First-principles data

a-SiO2 with a surface OH coverage of 4.1 per nm², reaction O-H* + TiCl4 → O-TiCl3* + HCl at a full inhibitor layer of bis(dimethylamino)dimethylsilane (bound by SiMe2(NMe2)2 + H* → SiC4H12N* + C2H7N; 2.1 per nm²), cell footprint 1.45 nm², gas pressure set to 10 Pa by transition-state theory on HSE06-D3(BJ)//r2SCAN+rVV10 (remark: not checked against measurements; one patch of a glass that a learned potential made; the slab has a lower form; with estimated vibrations) => log10 of the net rate per site in s⁻¹ at 150 °C, for this reaction in the absence of competing ones 0.0, log10 of the net rate per site in s⁻¹ at 250 °C, for this reaction in the absence of competing ones -0.1, log10 of the net rate per site in s⁻¹ at 350 °C, for this reaction in the absence of competing ones -0.1
pristine Ru(0001), reaction Hf(NMe2)4 → C8H23HfN4* + H* (by C-H scission; Hf(NMe2)4 = tetrakis(dimethylamido)hafnium) at a full inhibitor layer of methanethiol (bound by MeSH → CH3S* + ½ H2; 6.3 per nm²), cell footprint 1.57 nm², gas pressure set to 10 Pa by transition-state theory on rev-vdW-DF2//r2SCAN+rVV10 (remark: not checked against measurements; assumes that the H is carried off; with estimated vibrations) => log10 of the net rate per site in s⁻¹ at 150 °C, for this reaction in the absence of competing ones -23.1, log10 of the net rate per site in s⁻¹ at 250 °C, for this reaction in the absence of competing ones -20.0, log10 of the net rate per site in s⁻¹ at 350 °C, for this reaction in the absence of competing ones -17.8
bare W(110), reaction [C2H3O2]* + Hf(NMe2)4 → NMe2* + [C2H3O2]Hf(NMe2)3* (Hf(NMe2)4 = tetrakis(dimethylamido)hafnium) at a full inhibitor layer of acetic acid (bound by AcOH → C2H3O2* + ½ H2; 7.4 per nm²), less one molecule per cell,, 1.48 nm² cell, gas at 10 Pa by transition-state theory on r2SCAN+rVV10 (remark: not checked against measurements; from a constrained structure, not a true saddle; the final products' energy is unknown; with estimated vibrations) => log10 of the net rate per site in s⁻¹ at 150 °C, for this reaction in the absence of competing ones -59.2, log10 of the net rate per site in s⁻¹ at 250 °C, for this reaction in the absence of competing ones -49.2, log10 of the net rate per site in s⁻¹ at 350 °C, for this reaction in the absence of competing ones -42.3
amorphous Si3N4 with 4.3 NH2 and 4.3 NH per nm², carrying the product of Ru(tmm)(CO)3 → Ru(tmm)(CO)2* + CO, reaction Ru(tmm)(CO)2* + H2 → Ru(tmm)(CO)(H2)* + CO, cell footprint 1.16 nm², gas pressure set to 10 Pa by transition-state theory on r2SCAN+rVV10 (remark: not checked against measurements; a lower path may exist; its edge-sharing tetrahedra may be unusually reactive; one patch of a glass that a learned potential made; the slab has a lower form; with estimated vibrations) => log10 of the net rate per site in s⁻¹ at 150 °C, for this reaction in the absence of competing ones -17.9, log10 of the net rate per site in s⁻¹ at 250 °C, for this reaction in the absence of competing ones -13.7, log10 of the net rate per site in s⁻¹ at 350 °C, for this reaction in the absence of competing ones -10.9, log10 of the net rate per site in s⁻¹ at 450 °C, for this reaction in the absence of competing ones -8.8
bare (100) face of TiN, reaction thiophene → C4H3S* + H* (by C-H scission, on the surface's metal atoms), cell footprint 1.16 nm², gas pressure set to 10 Pa by transition-state theory on r2SCAN+rVV10 (remark: this method missed its lab check on sticking probabilities; assumes that the H is carried off) => log10 of the net rate per site in s⁻¹ at 150 °C, for this reaction in the absence of competing ones -5.7, log10 of the net rate per site in s⁻¹ at 250 °C, for this reaction in the absence of competing ones -3.6, log10 of the net rate per site in s⁻¹ at 350 °C, for this reaction in the absence of competing ones -2.9, log10 of the net rate per site in s⁻¹ at 450 °C, for this reaction in the absence of competing ones -2.3
a-HfO2 with a surface OH coverage of 6.7 per nm², reaction [C2H3O2]* + Hf(MeCp)2Me(OMe) → Me* + [C2H3O2]Hf(MeCp)2(OMe)* (Hf(MeCp)2Me(OMe) = methoxo(methyl)bis(methylcyclopentadienyl)hafnium) at a full inhibitor layer of acetic acid (bound by AcOH + OH* → C2H3O2* + H2O; 6.7 per nm²), cell footprint 1.19 nm², gas pressure set to 10 Pa by transition-state theory on ωB97M-V//r2SCAN+rVV10 (remark: not checked against measurements; one patch of a glass that a learned potential made; other bonds change too; the product can fall back, so it assumes a further step that takes 1 s; with estimated vibrations) => log10 of the net rate per site in s⁻¹ at 150 °C, for this reaction in the absence of competing ones -25.8, log10 of the net rate per site in s⁻¹ at 250 °C, for this reaction in the absence of competing ones -24.2, log10 of the net rate per site in s⁻¹ at 350 °C, for this reaction in the absence of competing ones -23.0
pristine Mo(110), reaction [C6H5N]H* + Mo(NMe2)4 → [C6H5N]Mo(NMe2)3* + HNMe2 (Mo(NMe2)4 = tetrakis(dimethylamido)molybdenum) at a full inhibitor layer of aniline (bound by aniline → C6H6N* + ½ H2; 2.6 per nm²), cell footprint 1.54 nm², gas pressure set to 10 Pa by transition-state theory on rev-vdW-DF2//r2SCAN+rVV10 (remark: not checked against measurements; with estimated vibrations) => log10 of the net rate per site in s⁻¹ at 150 °C, for this reaction in the absence of competing ones -18.3, log10 of the net rate per site in s⁻¹ at 250 °C, for this reaction in the absence of competing ones -15.8, log10 of the net rate per site in s⁻¹ at 350 °C, for this reaction in the absence of competing ones -14.1
a-Al2O3 with a surface OH coverage of 7.2 per nm², reaction O-[C2H5]* + MoCl5 → O-MoCl4* + [C2H5]Cl at a full inhibitor layer of iodoethane (bound by EtI + H* → C2H5* + HI; 4.5 per nm²), less one molecule per cell,, cell footprint 1.11 nm², gas pressure set to 10 Pa by transition-state theory on rev-vdW-DF2//r2SCAN+rVV10 (remark: not checked against measurements; one patch of a glass that a learned potential made; the slab has a lower form; with estimated vibrations) => log10 of the net rate per site in s⁻¹ at 250 °C, for this reaction in the absence of competing ones -7.3, log10 of the net rate per site in s⁻¹ at 400 °C, for this reaction in the absence of competing ones -5.8, log10 of the net rate per site in s⁻¹ at 550 °C, for this reaction in the absence of competing ones -4.8